Computed values

crystal  theory  Ru-F distance (reacting bond in the first reactant) [Å]  Ru-F Mayer bond order (reacting bond in the first reactant)  Hirshfeld charge on the Ru in the first reactant [e]  H-N distance (reacting bond in the second reactant) [Å]  H-N Mayer bond order (reacting bond in the second reactant)
the gas-phase protolysis RuF5 + (CH3)3CNH2 → Ru((CH3)3CNH)F4 + HF  ωB97X-D3(BJ)  1.83  0.89  1.02  1.02  0.99